{"formula": "aqueous TiF3-OTi(OH)3 + HF reaction (Ti–O cleavage, TiO2 cluster model)", "case": "3 further explicit waters, etchant at 1 mol/L, a path on which the metal first binds the new group", "xc": "LC-ωPBE-D3(BJ)/SMD//B3LYP-D4", "remark": "this method missed its lab check; includes the metal's uptake of water; the metal may hold too few waters; forms with a further bridge, which can be much lower, were left out", "Gibbs free energy of the reactant complex relative to the separated reactants at 25 °C [kJ/mol]": -12.2, "G(TS1) − ΣG(isolated reactants) at 25 °C (Ti–F bond formation and 2 H transfers) [kJ/mol]": 14.4, "relative free energy of the pre-cleavage intermediate carrying a new non-aqua ligand on the metal (25 °C, sum of isolated reactants set to zero) [kJ/mol]": -44.9, "free energy of the product complex with respect to the isolated reactants at 25 °C [kJ/mol]": -33.9}
{"formula": "SiF4 + SiCl2 → SiCl2FSiF3 (insertion, gas phase)", "xc": "transition-state theory with Eckart tunneling on PW6B95-D3(BJ)//ωB97X-D3(BJ)", "remark": "the same calculation in ωB97M-V missed its lab check on rates; may be far slower at low pressure", "log₁₀ of the second-order rate constant (cm³ molecule⁻¹ s⁻¹) in the infinite-pressure limit at 100 °C": -24.0, "log₁₀ of the second-order rate constant (cm³ molecule⁻¹ s⁻¹) in the infinite-pressure limit at 200 °C": -21.9, "log₁₀ of the second-order rate constant (cm³ molecule⁻¹ s⁻¹) in the infinite-pressure limit at 300 °C": -20.5, "log₁₀ of the second-order rate constant (cm³ molecule⁻¹ s⁻¹) in the infinite-pressure limit at 400 °C": -19.5}